Simulation summary

a free-standing (111) slab of monoclinic (P21/c) HfO2 with 6 cation layers (bare) was studied in r2SCAN+rVV10 (remark: this method missed its lab check), where its expansion (+) or contraction (−) of the 1–2 cation layer spacing relative to bulk (numbering starts at the outermost layer, both faces averaged) equals -0.2 %, its expansion (+) or contraction (−) of the 2–3 cation layer spacing relative to bulk (numbering starts at the outermost layer, both faces averaged) equals 0.1 % and its expansion (+) or contraction (−) of the 3–4 cation layer spacing relative to bulk (numbering starts at the outermost layer, both faces averaged) equals 0.1 %. a free-standing (110) film of 6 cation layers cut from tetragonal (P42/nmc) Hf0.5Zr0.5O2 (indexed on a 3.6 × 3.6 × 5.2 Å cell, Hf and Zr in alternate planes, 2×1 cell, bare, held to its symmetry) was studied in r2SCAN+rVV10 (remark: this method missed its lab check; keeps its phase only while its symmetry is held), where its expansion (+) or contraction (−) of the 1–2 cation layer spacing relative to bulk (numbering starts at the outermost layer, both faces averaged) equals 2.4 %, its expansion (+) or contraction (−) of the 2–3 cation layer spacing relative to bulk (numbering starts at the outermost layer, both faces averaged) equals 1.1 % and its expansion (+) or contraction (−) of the 3–4 cation layer spacing relative to bulk (numbering starts at the outermost layer, both faces averaged) equals 0.7 %. Within r2SCAN+rVV10, a free-standing ZrO2 slab (parent phase: tetragonal P42/nmc, orientation: (001), cation layers: 5) (indexed on a 3.6 × 3.6 × 5.2 Å cell, bare) (remark: this method missed its lab check) is found to have an expansion (+) or contraction (−) of the 1–2 cation layer spacing relative to bulk (numbering starts at the outermost layer, both faces averaged) of 1.8 % and an expansion (+) or contraction (−) of the 2–3 cation layer spacing relative to bulk (numbering starts at the outermost layer, both faces averaged) of 1.2 %.